| crystal | space group | functional | B_0 [GPa] |
|---|---|---|---|
| WMoGe2Si2 | P4mm | PET-OMat-S (machine-learned potential) | 182 |
| MnFe2Ni9 | P4/mmm | PET-OMat-S (machine-learned potential) | 168 |
| Ba2ZrTaO6 | Fm-3m | MACE-MPA-0 (machine-learned potential) | 147 |
| Mg3Zn2CdS3Se3 | P31m | DFT (PBEsol) | 59 |
| LaYO2I2 | Imma | PBE+D3(BJ) | 34 |
| CdHgZnS3 | Cm | PET-OMat-S (machine-learned potential) | 56 |
| Ba2SrCo3O6 | C2 | PET-OMat-S (machine-learned potential) | 82 |
| Ta8C5 | R-3m | MACE-MPA-0 (machine-learned potential) | 275 |